When PtSSe [P3m1] (P3m1 order with 20% unlike pairs) is calculated with r2SCAN (remark: doubtful: it includes the strain energy of another functional's geometry), the energy relative to the P3m1 ordering with 60% unlike pairs is 0.757 meV/atom.